PBEsol predicts that VFe3Mn2Ge2N2 (#42) (remark: doubtful) has a V–neighbour distance averaged over the 2 closest atoms of 1.955 angstrom.